DFT results

With HISS, we obtain for the (001) surface of Al$_{4}$Mo in #87 (10.5 Å thick layer) (remark: doubtful: it includes the strain energy of another functional's geometry) a surface energy of 2.01 J/m^2.
With LDA, we obtain for the (0001) surface of NiSe in #176 (7.5 Å thick layer) (remark: doubtful: it includes the strain energy of another functional's geometry) a surface energy of 0.45 J/m^2.
Calculations on the (001) surface of Bi$_{5}$Se$_{8}$ in #216 (6.0 Å thick layer) with r²SCAN+D4+SOC (remark: doubtful: it includes the strain energy of another functional's geometry) yield a surface energy of 0.21 J/m^2.
With HSE, we obtain for the (10$\bar{1}$0) surface of PtB in #164 (13.3 Å thick layer) (remark: doubtful: it includes the strain energy of another functional's geometry) a surface energy of 1.71 J/m^2.
With r²SCAN-L, we obtain for the (10$\bar{1}$0) surface of SnCoTi in #194 (11.4 Å thick layer) (remark: doubtful: it includes the strain energy of another functional's geometry) a surface energy of 1.76 J/m^2.
With PET-OMAD-S (machine-learned potential), we obtain for the (101) surface of RhRu$_{4}$Ti$_{5}$ in #123 (12.0 Å thick layer) a surface energy of 2.84 J/m^2.
With r²SCAN+SOC, we obtain for the (11$\bar{2}$0) surface of AuV$_{4}$SiC$_{2}$ in #187 (4.4 Å thick layer) (remark: doubtful: it includes the strain energy of another functional's geometry) a surface energy of 2.49 J/m^2.
With GGA-PBEsol, we obtain for the (10-10) surface of wurtzite CdSe in P63mc (7.5 Å film) a surface energy of 0.29 J/m^2.
Calculations on the (110) surface of La$_{2}$NSeF in #12 (11.4 Å thick layer) with HSE yield a surface energy of 0.82 J/m^2.
With r²SCAN, we obtain for the (110) surface of Y2ZrSb3 in I4/mmm (12.0 Å film) a surface energy of 0.52 J/m^2.
Calculations on the (10-10) surface of Ti6Ga2As in P-62m (12.1 Å film) with GGA-PBEsol yield a surface energy of 2.32 J/m^2.
With BEEF-vdW, we obtain for the (110) surface of ZnRhScMg in #216 (9.0 Å thick layer) (remark: doubtful: it includes the strain energy of another functional's geometry) a surface energy of 1.22 J/m^2.